First-principles data

When the (10-10) surface of FrMnBr3 (P63/mmc) (6.6 Å film) is calculated with PBEsol (remark: not the ground state), the ionization energy is 4.38 eV.

We ran r²SCAN on the (100) surface of KPdH (Cmcm) (5.4 Å film) and found that its ionization energy is 2.70 eV.

When In2BiTe(001) surface (No. 63) (12.3 Å slab) is calculated with r2SCAN+D4, the ionization energy is 4.10 eV.

When RbCl3(100) surface (No. 2) (5.5 Å slab) is calculated with LDA, the ionization energy is 7.03 eV.

In experiments on SnS2 (P-3m1), the ionisation energy is 6.44 eV (single crystal, 300 K, slight surface contamination, possible band bending, XPS). When an ultrathin sheet of stannic sulfide (No. 166) (2-layer-thick film) is calculated with r2SCAN+rVV10, the ionization energy is 7.07 eV.

When the (010) surface of RbVO3 (Pbcm) (5.7 Å film) is calculated with HSE06, the ionization energy is 7.29 eV.

When Li2SrSe2(11-20) surface (No. 164) (10.7 Å slab) is calculated with r²SCAN, the ionization energy is 5.00 eV.

We ran mBEEF on the (100) surface of RbLi2F3 (Immm) (3.8 Å film) and found that its ionization energy is 7.39 eV.

When an ultrathin sheet of Sn2Mo2S5Se3 (No. 8) (2-layer-thick film) is calculated with HSE06+D3 (remark: doubtful), the ionization energy is 5.60 eV.

When an ultrathin sheet of PdSe6I2 (No. 2) (3-layer-thick film) is calculated with HSE06+D3, the ionization energy is 6.20 eV.

When a neutral F vacancy (next to 1 Ni) in a sheet of NiBi2F8 (33-atom cell) is calculated with HSE06 (remark: doubtful), the ionization energy is 5.69 eV.

We ran r2SCAN+D3(BJ) on Ga3AlBAs5(100) surface (No. 44) (3.8 Å slab) and found that its ionization energy is 5.23 eV.